DFT results

| crystal | space group | method | result |
|---|---|---|---|
| Ba2NiRuGa6 | R-3m | r2SCAN meta-GGA | imaginary dielectric function ε2 (interband only) at 3 eV 18; imaginary dielectric function ε2 (interband only) at 5 eV 5.9 |
| Rb3Sc2NpS6 | C2/m | HSE06 hybrid DFT | theoretical VBM–CBM gap 1.8 eV |
| Y4Se2S | R-3m | r2SCAN+rVV10 | volume 25 A^3/atom |
| SrYGa3 | Cmcm | r2SCAN meta-GGA | Re εr at 633 nm wavelength -0.03; absorptive part ε2 of the complex permittivity for 633 nm light 16 |
| LaPdScTe3 | P21/m | HSE06 hybrid DFT | theoretical VBM–CBM gap 0.0 eV |
| ferrous pyrophosphate | C2/m | r2SCAN+U | mn* at 18° to the bc-plane normal 12 m₀; b-axis electron effective mass 23 m₀; me* (18° from [001]) 31 m₀ |
| Fr2NaI | P4/mmm | r2SCAN+rVV10 | number of electrons in occupied 5p states per I atom 5.7; band center ε_5p − EF of occupied I states -4.50 eV |
| Sc5TiAl4 | P4/mmm | r2SCAN meta-GGA | 3d-projected local density of states at the Fermi level per eV per scandium atom 0.61; 3d-projected local density of states at the Fermi level per eV per titanium atom 0.59; 3p-projected local density of states at the Fermi level per eV per aluminum atom 0.16 |
| Ni3Cu4Ge2 | P-62m | r2SCAN meta-GGA | stiffness coefficient c11 262 GPa; stiffness coefficient c12 154 GPa; stiffness coefficient c13 124 GPa; stiffness coefficient c33 230 GPa; stiffness coefficient c44 51.3 GPa |
| Sc5HfPt6 | Immm | r2SCAN meta-GGA | total DOS at the Fermi energy calculated with SOC 0.61 per eV per atom; cohesive energy per atom with spin-orbit coupling (SOC) 5.98 eV/atom |
| ZrPtSi3 | P2/m | r2SCAN meta-GGA | reflectivity for light of wavelength 450 nm 50 %; reflectivity for light of wavelength 550 nm 52 %; reflectivity for light of wavelength 633 nm 52 %; reflectivity for light of wavelength 650 nm 52 % |
| Hf4MoS | C2/m | r2SCAN meta-GGA | lightness (L*) 78; CIELAB a* (+ red, − green) -1; CIELAB yellow-blue coordinate b* 3; chroma C* 3 |